Simulation summary

According to transition-state theory on HSE06-D3(BJ)//r2SCAN+rVV10, the reaction OH* + BuCCH → C6H9* + H2O (BuCCH = 1-hexyne) on a-HfO2 with a surface OH coverage of 6.7 per nm² (1.19 nm² cell, gas at 10 Pa) (remark: r2SCAN+rVV10 missed its lab check on sticking probabilities; one patch of a glass that a learned potential made) has a Arrhenius activation energy of the reaction from the adsorbed state (250 °C) of 0.98 eV, a log10 of the rate constant of the reaction from the adsorbed state in s⁻¹ (250 °C) of 2.8, a log10 of the reverse rate constant in s⁻¹ (250 °C) of 10.5 and a log10 of the reaction probability per collision (250 °C) of -5.2. At the PBEsol level, beta1-NiZn (P4/mmm) (remark: not checked against measurements) shows a squared Drude plasma energy (along a) of 30.1 eV² and a squared Drude plasma energy (along c) of 62.9 eV².